Calculations on adsorbed O<sub>2</sub> on Ru(10-15) bearing 1.2 preadsorbed 2,4-dimethylpentadienyl (dmpd) groups per nm² (1.69 nm² cell, dmpd: 2,4-dimethylpentadienyl) with RPBE//rev-vdW-DF2 (remark: the same calculation in rev-vdW-DF2 missed its lab check on clean surfaces; an adsorbed state may be short-lived; it may split as it lands) yield an E<sub>ads</sub> (negative if bound) of -2.32 eV.